First-principles data

| Formula | Symmetry | Method | Result |
|---|---|---|---|
| monoclinic MnCoNi$_2$ | C2/m | MEAM (force field) | bulk modulus 187 GPa |
| monoclinic YScGaN$_3$ | Cm | DFT (PBEsol) | density 5.738 g/cm³; mean distance to the nearest neighbour 2.149 Å; lattice constant a 14.18 Å; lattice constant b 3.225 Å; lattice constant c 6.407 Å; β of the conventional cell 104.0 ° |